| Compound | Symmetry | System | Method | Remark | Result | experiment |
|---|---|---|---|---|---|---|
| CoMoRu | Amm2, orthorhombic | - | r2SCAN | - | longest Mo–neighbour distance in the first coordination sphere 2.875 Å | - |
| In₂S₃ | R-3c, rhombohedral | +1.5% axial strain in the [0001] direction | r2SCANh | - | computed Eg 1.6 eV | unstrained In2S3 (β, I41/amd): band gap = 2.1 eV (indirect) |
| CuInO₅Sc₂ | P3m1, trigonal | - | MS1 | - | computed Eg 0.0 eV | - |
| C6H14CuN4O12 | P-1 | - | MACE-MPA-0 (machine-learned potential) | doubtful: it includes the strain energy of another functional's geometry | ΔHf -1.0 eV atom⁻¹ | - |